Crystal, Symmetry, System, Method, Theoretical energy gap [eV]
HgZn₃STe₃, "Amm2, orthorhombic", "(010) slab, film thickness 17.0 Å", hybrid DFT (HSE06), 1.00
RuPS, "P2₁/c, monoclinic", -, HISS, 1.60
ordered Mg₀.₅Hg₀.₅Te, "I-42d, tetragonal", "(110) slab, film thickness 13.7 Å", HISS, 2.32
SrPt₂Zn₄, "P4₂/mnm, tetragonal", "(001) slab, film thickness 10.3 Å", hybrid DFT (HSE06), 0.00
Hf₂Zr₃C₂N₃, "I4/mmm, tetragonal", "(110) slab, film thickness 9.2 Å", N12, 0.00
CrRh₂, "Cmcm, orthorhombic", "(010) slab, film thickness 6.8 Å", r2SCAN+rVV10, 0.00
Zr₄Sn₄Fe₂CoNi, "P4, tetragonal", -, mBEEF, 0.00
ScNb2B4, Immm, -, HISS, 0.00